r2SCAN+rVV10 run on α-cristobalite SiO2(101) with 4.9 single silanols per nm², band of the O-H stretch of weakly hydrogen-bonded OH bonded to Si (one mode per cell) at the reacting site before the step Zn-O-H* + Hf(NMe2)4 → Zn-O-Hf(NMe2)3* + HNMe2 (earlier: ZnMe2 binds at O-H and loses Me as CH4, then H2O replaces the grafted group's Me with OH, releasing CH4), 1.6 nm² cell (remark: not checked against measurements) finished: infrared band strength per cell for out-of-plane polarisation = 18 km/mol